Within optB88-vdW on rev-vdW-DF2 geometries, an ordered monolayer of the thiol C12H23F3S (R-SH → RS* + ½ H2, R = 12,12,12-trifluorododecyl) on clean Cu(100) (remark: not checked against measurements; without the metal adatoms that real thiolates bind; a small difference, which magnifies errors) is found to have a ΔE per added molecule (3.16 → 3.94 molecules/nm², ΔE < 0 favorable) of -3.1 eV and a ΔE per added molecule (3.94 → 4.51 molecules/nm², ΔE < 0 favorable) of -2.4 eV.